First-principles data

HSE06 gives SnBrCl (Pnma) a calculated bandgap energy of 3.40 eV.
HSE06 gives Ag2SiTeS4 (P1) a calculated bandgap energy of 1.88 eV.
r²SCAN+rVV10 predicts that Rb2Pu2HfS6 (C2/m) has a calculated bandgap energy of 0.89 eV.
HSE06 predicts that SrRuO3 (P21/m) has a calculated bandgap energy of 2.46 eV. When SrRuO3 (phase not stated) is measured, the band gap is 0 eV (metallic, no gap).
HSE06 predicts that FeNiPt (Cc) has a calculated bandgap energy of 0.00 eV.
GW (G0W0 from r²SCAN) predicts that BaSr2MgSi2O8 (P-3m1) has a calculated bandgap energy of 7.85 eV.
r2SCAN predicts that La3RuSi2 (Pnma) has a calculated bandgap energy of 0.00 eV.
HSE06 predicts that RbGaO2 (I-42d) has a calculated bandgap energy of 4.84 eV.